First-principles data

Compound	Symmetry	Functional	Result
CoPdAs6	C2/m	r2SCAN	field gradient Vzz (Co) -2.15 ×10²¹ V/m²; field gradient's asymmetry (Co) 0.48; quadrupole coupling size (Co) 21.8 MHz; highest NQR line (Co) 4.56 MHz
KCuPdS5	P21/m	r2SCAN	field gradient Vzz (K) 0.89 ×10²¹ V/m²; field gradient's asymmetry (K) 0.55; quadrupole coupling size (K) 1.30 MHz; highest NQR line (K) 0.683 MHz; field gradient Vzz (Cu) 2.32 ×10²¹ V/m²; field gradient's asymmetry (Cu) 0.14
TaClF8	Pcca	r²SCAN+rVV10	field gradient Vzz (Ta) -15.6 ×10²¹ V/m²; field gradient's asymmetry (Ta) 0.10; quadrupole coupling size (Ta) 1197 MHz; highest NQR line (Ta) 256 MHz; field gradient Vzz (Cl) -78.7 ×10²¹ V/m²; field gradient's asymmetry (Cl) 0.20
Rb2ReF6	P-3m1	r2SCAN	field gradient Vzz (Rb) -0.86 ×10²¹ V/m²; field gradient's asymmetry (Rb) 0.00; quadrupole coupling size (Rb) 2.76 MHz; highest NQR line (Rb) 1.38 MHz; field gradient Vzz (Re) 6.67 ×10²¹ V/m²; field gradient's asymmetry (Re) 0.00
Ba8InGa2	Imm2	r2SCAN	field gradient Vzz (In) -7.32 ×10²¹ V/m²; field gradient's asymmetry (In) 0.41; quadrupole coupling size (In) 137 MHz; highest NQR line (In) 22.5 MHz; field gradient Vzz (Ga) 3.26 ×10²¹ V/m²; field gradient's asymmetry (Ga) 0.61
ScCoNiB2	I-4m2	r2SCAN	field gradient Vzz (Sc) -2.60 ×10²¹ V/m²; field gradient's asymmetry (Sc) 0.00; quadrupole coupling size (Sc) 13.8 MHz; highest NQR line (Sc) 2.97 MHz; field gradient Vzz (Co) -1.23 ×10²¹ V/m²; field gradient's asymmetry (Co) 0.00
Sc6Sn2Si	P-62m	r2SCAN	field gradient Vzz (Sn) 7.38 ×10²¹ V/m²; field gradient's asymmetry (Sn) 0.00; field gradient Vzz (Si) -2.75 ×10²¹ V/m²; field gradient's asymmetry (Si) 0.00
Sc4GeC2Sb	P-6m2	r2SCAN	field gradient Vzz (Sb) -35.8 ×10²¹ V/m²; field gradient's asymmetry (Sb) 0.00; quadrupole coupling size (Sb) 470 MHz; highest NQR line (Sb) 141 MHz
CuIBr5	P-1	r²SCAN+rVV10	field gradient Vzz (I) -151 ×10²¹ V/m²; field gradient's asymmetry (I) 0.02; quadrupole coupling size (I) 2519 MHz; highest NQR line (I) 756 MHz
C15H5BBr2Cl4F2N2O	P-1	r²SCAN+rVV10	field gradient Vzz (B) -0.189 ×10²¹ V/m²; field gradient's asymmetry (B) 0.69; quadrupole coupling size (B) 0.186 MHz; highest NQR line (B) 0.100 MHz; field gradient Vzz (O) 18.4 ×10²¹ V/m²; field gradient's asymmetry (O) 0.91
SrLaAgSeS2	Cmcm	r²SCAN+rVV10	field gradient Vzz (Ag) 4.13 ×10²¹ V/m²; field gradient's asymmetry (Ag) 0.32; field gradient Vzz (Sr) -3.53 ×10²¹ V/m²; field gradient's asymmetry (Sr) 0.37; quadrupole coupling size (Sr) 26.0 MHz; highest NQR line (Sr) 4.28 MHz
Fr4H2S	I-42d	r²SCAN+rVV10	field gradient Vzz (Fr) -15.9 ×10²¹ V/m²; field gradient's asymmetry (Fr) 0.37; field gradient Vzz (H) -0.045 ×10²¹ V/m²; field gradient's asymmetry (H) 0.40; quadrupole coupling size (H) 0.0031 MHz; highest NQR line (H) 0.0026 MHz